PBE0-D3(BJ)/SMD//B3LYP-D4 gives the aqueous Si(OH)3-OSiH3 + HF reaction (Si–O cleavage, SiO2 cluster model) (no further explicit waters, etchant at 1 mol/L, an alternative to the lowest path found, associative path) (remark: this method missed its lab check) a Gibbs energy of activation at 25 °C taken as the largest increase from the reactants or any preceding minimum of 97.9 kJ mol⁻¹.